First-principles data

[r2SCAN meta-GGA] InMgPt2 in P4/mmm: stiffness matrix element C11 = 222 GPa, stiffness matrix element C12 = 116 GPa, stiffness matrix element C13 = 125 GPa, stiffness matrix element C33 = 229 GPa, stiffness matrix element C44 = 73.5 GPa, stiffness matrix element C66 = 92.1 GPa
[r2SCAN+rVV10] GeIn2Te4 in I-42m (remark: elastically unstable): stiffness matrix element C11 = 32.9 GPa, stiffness matrix element C12 = 29.6 GPa, stiffness matrix element C13 = 18.6 GPa, stiffness matrix element C33 = 25.3 GPa, stiffness matrix element C44 = -15.1 GPa, stiffness matrix element C66 = 11.0 GPa
[r2SCAN+U] MnMoO6Ta in P4_2nm: stiffness matrix element C11 = 252 GPa, stiffness matrix element C12 = 157 GPa, stiffness matrix element C13 = 138 GPa, stiffness matrix element C33 = 320 GPa, stiffness matrix element C44 = 81.0 GPa, stiffness matrix element C66 = 177 GPa
[r2SCAN meta-GGA] AgCa3S8Y3 in R-3m: stiffness matrix element C11 = 119 GPa, stiffness matrix element C12 = 39.0 GPa, stiffness matrix element C13 = 43.9 GPa, stiffness matrix element C33 = 104 GPa, stiffness matrix element C44 = 48.1 GPa, stiffness matrix element C14 = -12.9 GPa
[r2SCAN+rVV10] BaBiPt in P-6m2: stiffness matrix element C11 = 109 GPa, stiffness matrix element C12 = 78.0 GPa, stiffness matrix element C13 = 34.5 GPa, stiffness matrix element C33 = 57.9 GPa, stiffness matrix element C44 = 23.5 GPa
[r2SCAN meta-GGA] Y2AuSi3 in Fmmm: stiffness matrix element C44 = 63.0 GPa, stiffness matrix element C55 = 75.2 GPa, stiffness matrix element C66 = 58.3 GPa
[r2SCAN meta-GGA] As2O8RbSb in P-3: stiffness matrix element C15 = 0.8 GPa
[r2SCAN meta-GGA] Sc3Ru3Ge2Si in P-62m: stiffness matrix element C11 = 302 GPa, stiffness matrix element C12 = 108 GPa, stiffness matrix element C13 = 107 GPa, stiffness matrix element C33 = 226 GPa, stiffness matrix element C44 = 119 GPa
[r2SCAN meta-GGA] LiBaYS3 in Cmcm: stiffness matrix element C44 = 12.4 GPa, stiffness matrix element C55 = 38.4 GPa, stiffness matrix element C66 = 40.0 GPa
[r2SCAN meta-GGA] B2O5Ra2 in P-1: stiffness matrix element C11 = 98.2 GPa, stiffness matrix element C12 = 50.2 GPa, stiffness matrix element C13 = 62.4 GPa, stiffness matrix element C22 = 55.2 GPa, stiffness matrix element C23 = 41.1 GPa, stiffness matrix element C33 = 93.7 GPa
[r2SCAN meta-GGA] CuTi5S10 in P-1: stiffness matrix element C11 = 159 GPa, stiffness matrix element C12 = 25.0 GPa, stiffness matrix element C13 = 32.9 GPa, stiffness matrix element C22 = 73.1 GPa, stiffness matrix element C23 = 43.8 GPa, stiffness matrix element C33 = 114 GPa
[r2SCAN meta-GGA] BaCa2Zn4 in Immm: stiffness matrix element C44 = 15.4 GPa, stiffness matrix element C55 = 19.4 GPa, stiffness matrix element C66 = 13.0 GPa
[r2SCAN meta-GGA] O2Sc5 in C2/c: stiffness matrix element C46 = 2.5 GPa
[r2SCAN meta-GGA] GaInNi2 in P6_3/mmc: stiffness matrix element C11 = 245 GPa, stiffness matrix element C12 = 105 GPa, stiffness matrix element C13 = 91.0 GPa, stiffness matrix element C33 = 199 GPa, stiffness matrix element C44 = 72.4 GPa
[r2SCAN+rVV10] Sr5YTe6 in C2/m: stiffness matrix element C46 = 13.9 GPa
[r2SCAN meta-GGA] IrLiNd2O6 in P2_1/c: stiffness matrix element C46 = 4.6 GPa
[r2SCAN meta-GGA] AuLa4Ni in P2_1/m: stiffness matrix element C46 = -3.5 GPa
[r2SCAN meta-GGA] CaScSe4Y2 in P2/m: stiffness matrix element C11 = 131 GPa, stiffness matrix element C12 = 38.4 GPa, stiffness matrix element C13 = 56.1 GPa, stiffness matrix element C22 = 128 GPa, stiffness matrix element C23 = 58.4 GPa, stiffness matrix element C33 = 110 GPa
[r2SCAN meta-GGA] Ca2HoO6Ta in P2_1/c: stiffness matrix element C46 = 7.1 GPa
[r2SCAN+rVV10] C12H17NO3S in P-1: stiffness matrix element C11 = 31.8 GPa, stiffness matrix element C12 = 6.5 GPa, stiffness matrix element C13 = 6.9 GPa, stiffness matrix element C22 = 23.4 GPa, stiffness matrix element C23 = 9.0 GPa, stiffness matrix element C33 = 17.9 GPa
[r2SCAN+U] Ba2FFeO3 in P4/nmm: stiffness matrix element C11 = 156 GPa, stiffness matrix element C12 = 88.4 GPa, stiffness matrix element C13 = 57.5 GPa, stiffness matrix element C33 = 134 GPa, stiffness matrix element C44 = 33.7 GPa, stiffness matrix element C66 = 78.1 GPa
[r2SCAN+rVV10] Ba2Cu2Se5Th in C2/m: stiffness matrix element C44 = 25.7 GPa, stiffness matrix element C55 = 29.1 GPa, stiffness matrix element C66 = 37.0 GPa, stiffness matrix element C15 = -0.8 GPa, stiffness matrix element C25 = 0.7 GPa, stiffness matrix element C35 = -8.9 GPa
[r2SCAN meta-GGA] Ba3Mo4O16Sr in P1: stiffness matrix element C24 = -4.4 GPa, stiffness matrix element C25 = -1.8 GPa, stiffness matrix element C26 = 0.8 GPa, stiffness matrix element C34 = -0.1 GPa, stiffness matrix element C35 = -9.1 GPa, stiffness matrix element C36 = 4.1 GPa
[r2SCAN+rVV10] Bi3S4 in C2/m: stiffness matrix element C46 = -0.5 GPa